First-principles data

At the rev-vdW-DF2 level, W(CH3C(CH2)(CH3)N)((CH3)3CN)* → W((CH3)3CN)* + CH3C(CH2)(CH3)N* on the W(110) surface (remark: this method puts whole depositions too far uphill; a ligand is bound by another atom than usual; a bond is so stretched that an adsorbate may be little more than its pieces) shows a reaction energy (each species adsorbed separately) of -0.15 eV. According to optB88-vdW//rev-vdW-DF2, PtCl2(CO)* decomposition to PtCl2* + CO* on an Si-terminated PtSi(011) slab with axes labelled so that b < a < c (remark: this method puts whole depositions too far uphill) has a reaction energy (each species adsorbed separately) of 0.50 eV. At the rev-vdW-DF2 level, the fragmentation of surface-bound SiF3N(CH3)2 into surface-bound N(CH3)2 and SiF3 on the silicon-terminated (10-11) face of MoSi2 in its hexagonal form (remark: not checked against measurements) shows a reaction energy (each species adsorbed separately) of -0.54 eV. At the rev-vdW-DF2//r2SCAN+rVV10 level, the reaction O-Hf(NEtMe)3* + H2Se → O-Hf(NEtMe)2(SeH)* + HNEtMe (co-reactant's ligand exchange; following O-H* + Hf(NEtMe)4 → O-Hf(NEtMe)3* + HNEtMe; the grafted Hf is bonded to one O and one OH of the surface) on α-cristobalite SiO2(101) with 4.9 single silanols per nm² (1.63 nm² cell) (remark: not checked against measurements; other bonds change too) shows a reaction energy (from the separated reactants to the separated products) of -1.08 eV and a reaction energy (from the separated reactants to the adsorbed products, before desorption) of -0.49 eV. According to RPBE//rev-vdW-DF2, CH3CCH2(ads) → CH2CCH2(ads) + H(ads) on Al-terminated RuAl(100) (remark: not checked against measurements) has a reaction energy (each species adsorbed separately) of 0.22 eV. At the optB88-vdW//rev-vdW-DF2 level, the W(CO)* ⟶ W* + CO* dissociation on the Si-terminated (112) facet of WSi2 (tetragonal phase) (remark: this method puts whole depositions too far uphill) shows a reaction energy (each species adsorbed separately) of 1.31 eV. According to optB88-vdW//rev-vdW-DF2, the reaction Al(acac)(CH3)2* → Al(CH3)2* + acac* on Rh(211) (acac: acetylacetonate) (remark: this method puts whole depositions too far uphill) has a reaction energy (each species adsorbed separately) of -0.04 eV. At the r2SCAN+rVV10//rev-vdW-DF2 level, the reaction Mo(C6H6)* → Mo* + C6H6* on Mo/N-terminated β-Mo2N(001) (remark: this method puts whole depositions too far uphill) shows a reaction energy (each species adsorbed separately) of -0.12 eV.